Calculated properties

Calculations on ordered Sn0.1Si0.5Ge0.4 in Imm2, No. 44 with DFT (PBEsol) yield a Voigt–Reuss–Hill shear modulus of 52.14 GPa, a Hill Young's modulus E_H of 127.3 GPa, a largest normal-mode wavenumber at the simulation cell's Brillouin-zone center of 399.1 cm⁻¹, an alloy formation enthalpy from the Imm2 parent compounds SnGe9 and SnSi9 of 22.26 meV per atom, a ν_H of 0.220 and an empirically predicted hardness H_V of 7.873 GPa.